Calculated properties

Within HSE06, ordered Al₀.₄Ga₀.₆P₀.₈As₀.₂ (Cm) is found to have a calculated Eg of 2.13 eV. A (110)-cut slab of intermetallic EuIn₄ (thickness ~9 Å, Mg replacing the outermost In atoms) was studied in HISS, where its magnetization M equals 1.44 μB/atom. Within LDA, a (0001)-oriented intermetallic Ta₄Nb₃ surface (R3̄m) (slab thickness = 13.2 Å) is found to have an E_vac − EF of 4.18 eV. The (10-10) surface of Sc2ZrO (P63/mmc) (8.2 Å film) was studied in PBEsol, where its density of states within about 0.2 eV of the Fermi energy equals 1.141 states/eV per atom.